First-principles data

amorphous SiO2 with 4.1 OH per nm², reaction [C4H9O3P]H* + Mo(NtBu)2(NMe2)2 → [C4H9O3P]Mo(NtBu)2(NMe2)* + HNMe2 (Mo(NtBu)2(NMe2)2 = bis(tert-butylimido)bis(dimethylamido)molybdenum) at a full inhibitor layer of butylphosphonic acid (bound by BuPO3H2 + OH* → PC4H10O3* + H2O; 3.4 per nm²), less one molecule per cell,, 1.45 nm² cell, gas at 10 Pa
functional: transition-state theory on optB88-vdW//r2SCAN+rVV10
remark: not checked against measurements; a lower path may exist; from a constrained structure, not a true saddle; one patch of a glass that a learned potential made; the slab has a lower form; the top may be a constrained point on the way into the layer; with estimated vibrations
Arrhenius activation energy of the reaction from the adsorbed state (250 °C): 0.46 eV
log10 of the rate constant of the reaction from the adsorbed state in s⁻¹ (250 °C): 3.4
log10 of the reaction probability per collision (250 °C): -2.2